Simulation summary

non-crystalline InGaZnO4 formed by cooling at 270 kelvin per picosecond, Ga atom (bonded to 5 O; 3.43 Å from the defect) at interstitial H (charge -1; as H on metal; nearest metals Ga at 1.7 Å, In at 2.3 Å, Ga at 2.5 Å, Ga at 2.6 Å and Zn at 3.1 Å) by r²SCAN (remark: not checked against measurements; a learned potential made the glass; usually not the lowest form at this charge; without the cell's charged background, about 0.2 eV higher per unit of positive charge; with the core hole its sign may differ) → Ga 1s BE shift (initial state only) vs. mean Ga BE of the defect-free film -0.28 eV, Ga 1s binding energy shift without final-state effects, relative to the same atom in the absence of the defect 0.04 eV
amorphous phase of In-Ga-Zn-O with 1:3:2 cation stoichiometry, Ga atom (bonded to 5 O; 2.39 Å from the defect) at interstitial H (charge -1; as a hydroxyl; nearest metals Ga at 2.4 Å, Zn at 2.5 Å, In at 3.1 Å, Ga at 3.4 Å and Zn at 3.7 Å) by r²SCAN (remark: not checked against measurements; a learned potential made the glass; it may ionize in a larger cell; metals trap two of the electrons, and in HSE06 such forms are almost never as stable as charge +1; without the cell's charged background, about 0.2 eV higher per unit of positive charge; with the core hole its sign may differ) → Ga 1s BE shift (initial state only) vs. mean Ga BE of the defect-free film -0.05 eV, Ga 1s binding energy shift without final-state effects, relative to the same atom in the absence of the defect 0.09 eV
non-crystalline Ga2O3, Ga atom (bonded to 5 O; 3.71 Å from the defect) at interstitial H (charge -1; as H on metal; nearest metals Ga at 1.6 Å, Ga at 2.8 Å, Ga at 2.9 Å, Ga at 3.0 Å and Ga at 3.2 Å) by r²SCAN (remark: not checked against measurements; a learned potential made the glass; usually not the lowest form at this charge; without the cell's charged background, about 0.2 eV higher per unit of positive charge; with the core hole its sign may differ) → Ga 1s BE shift (initial state only) vs. mean Ga BE of the defect-free film 0.18 eV, Ga 1s binding energy shift without final-state effects, relative to the same atom in the absence of the defect 0.02 eV